Simulation summary

[r²SCAN+rVV10] monoclinic silver indium fluoride Ag3InF6 (P21/c, No. 14): electron effective mass = 0.45 m_e
[r²SCAN, over all directions] triclinic AlGa3O16Sm4Sr4 (P-1, No. 2): electron effective mass = 0.69 m_e
[r²SCAN, without spin-orbit coupling, over all directions] tetragonal AlNaSe4Si (I-4, No. 82): electron effective mass = 0.77 m_e
[r²SCAN, without spin-orbit coupling, over all directions] Pb16HgZr15O48 (P1): electron effective mass = 17.94 m_e
[r²SCAN+rVV10] tetragonal MoNa4O4Te (P-42m, No. 111): electron effective mass = 0.45 m_e
[r²SCAN, without spin-orbit coupling, over all directions] monoclinic AtBa8Bi8Cl39 (P2, No. 3): electron effective mass = 0.52 m_e
[HSE06 with spin-orbit coupling where it matters, over all directions] ilmenite O3SnZn: electron effective mass = 0.24 m_e
[r²SCAN, without spin-orbit coupling, over all directions] monoclinic AsGa16In8N23 (Pm, No. 6): electron effective mass = 0.13 m_e
[r²SCAN+rVV10] HoAsO4 (I41/a): electron effective mass = 0.47 m_e
[r²SCAN+rVV10] rhombohedral cadmium chloride CdCl2 (R-3m, No. 166): electron effective mass = 0.38 m_e
[HSE06 with spin-orbit coupling where it matters, over all directions] tetragonal strontium magnesium carbide SrMgC4 (P42/nnm, No. 134): electron effective mass = 1.01 m_e
[r2SCAN] Al2(CN2)3 (R-3c): electron effective mass = 0.97 m_e